Calculated properties

r²SCAN+rVV10 gives Y/W co-substituted ZrO2 (monoclinic, P21/c) with cation fractions of 6.25% and 3.12%, respectively (stress-free, Zr29Y2WO64 SQS supercell, one configuration) a mean BEC of Y of 3.99 e, a mean BEC of Zr of 5.31 e, a mean BEC of W of 6.73 e and a mean BEC of O of -2.64 e.